First-principles data

Formula; Space group; System; Method; Remark; Result; lab value
F6KP; Fm-3m; -; optB88-vdW; -; formation energy -2.75 eV/atom; F6KP (phase not stated): formation enthalpy = -2350.6 kJ/mol, or -3.0453 eV/atom
AsCd2P3Si2; C2; -; PET-OMAD-S (machine-learned potential); without LO-TO splitting; highest zone-center phonon 471 cm-1; -
lead tin sulfide Pb2SnS3; Immm; -; GGA-PBEsol; -; volume 25.0 Å³/atom; -
Ba2SeH2; I4/mmm; -0.5% biaxial strain in the (100) plane; r²SCAN; without LO-TO splitting; highest zone-center phonon 863 cm-1; -
Ta-V-Sn compound TaVSn; Imma; -; r²SCAN+SOC; -; formation energy 0.12 eV/atom; -
SrYAgS2Se; Cmcm; -; HSE; -; "density 4.840 g/cm³; mean distance to the nearest neighbour 2.656 Å; lattice constant a 4.054 Å; lattice constant b 13.60 Å; lattice constant c 10.64 Å; mean distance from the Sr site to its 10 nearest neighbours 3.339 Å"; -
Mg3SeS2; Cmcm; -; r²SCAN+D4; -; "highest zone-centre vibration of the computed cell 407.3 cm⁻¹; energy of mixing from MgSe and MgS in the P63/mmc structure 10.14 meV/atom"; -
Nb-Al compound Nb4Al3; P6/mmm; -; PET-MAD-S 1.6 (machine-learned potential); -; volume 16.7 Å³/atom; -
AsIn3S2; Immm; on the lattice of Sc3AsS2; HSE; -; lowest optical phonon at the zone centre (negative if imaginary) 74.23 cm⁻¹; -
TiAl3-type Ga3Nb; -; +1.6% uniaxial strain along [001], other dimensions held; r²SCAN; doubtful; "resistivity from phonons at 300 K (in the basal plane) 26.44 μΩ cm; resistivity from phonons at 300 K (along c) 26.80 μΩ cm; electron-phonon coupling constant λ 0.119; electrons' mean free path at 300 K 26.84 nm"; -
Ta-Ni-Sn compound TaNi6Sn; P4/mmm; -; BEEF-vdW; -; formation energy -0.27 eV/atom; -
CaClI; C2/m; -3% uniaxial strain along [001]; PBEsol+D3; -; "energy relative to the unstrained cell 2.808 meV/atom; uniaxial stress, positive in tension -0.943 GPa"; -
AlHgPSe; R3m; -; WC; -; volume 23.9 Å³/atom; -
AlB2N3; Cm; -3% uniaxial strain along [100], other dimensions held; SCAN+rVV10; -; calculated band gap 3.17 eV; -
BiO6SbZn2; R-3; -; HISS; -; electron effective mass 0.37 m_e; -
Ti5MoCo4; P4/mmm; +1.5% biaxial strain in the (110) plane, other dimensions held; r²SCAN; -; "density of states within about 0.2 eV of the Fermi level 1.019 states/eV per atom; energy relative to the unstrained cell 7.600 meV/atom; mean in-plane stress, positive in tension 5.776 GPa"; -
Sc-Zn-Al compound Sc2ZnAl3; R-3m; -0.75% biaxial strain in the (0001) plane; r²SCAN; -; strain normal to the (0001) plane 0.315 %; -
Y2CrN; R-3m; +3% biaxial strain in the (0001) plane; r²SCAN; -; "density of states within about 0.2 eV of the Fermi level 0.483 states/eV per atom; mean Fermi velocity 3.292 10⁵ m/s; spin polarisation near the Fermi level 11.38 %; largest spin moment on one atom 4.179 μB; mean in-plane stress, positive in tension 4.973 GPa"; -
PSiTa2; P4mm; -; GGA-PBEsol; -; "density of states within about 0.2 eV of the Fermi level 0.465 states/eV per atom; mean Fermi velocity 4.488 10⁵ m/s; shear modulus (Hill average) 99.50 GPa; Young's modulus (Hill average) 252.0 GPa; elastic constant C11 275.3 GPa; elastic constant C12 122.2 GPa"; -
Co-Ti compound Co5Ti; Amm2; -; EAM (force field); -; volume 12.1 Å³/atom; -
AsGa3InP3; R3m; -1.5% biaxial strain in the (0001) plane; vdW-DF-cx; -; calculated band gap 0.40 eV; -
AlGaSnI6; R3; -0.5% uniaxial strain along [1-100]; r²SCAN50; -; calculated smallest direct gap 5.075 eV; -
magnesium zinc oxide MgZnO2; Cmmm; +0.75% biaxial strain in the (001) plane; r²SCAN; -; "longest distance from O to its first shell of neighbours 2.013 Å; strain normal to the (001) plane -0.744 %"; -
Hf-Zr-Rh compound Hf2ZrRh; P4/mmm; -; r²SCAN-L; -; formation energy -0.44 eV/atom; -